Computed values

Compound  Symmetry  System  Functional  Density of states within about 0.4 eV of the Fermi level [states/eV per atom]
NiCo2Ge2  Pmma  In substituting for Ge (9-fold site), 1 in 12  r2SCAN+SOC  0.672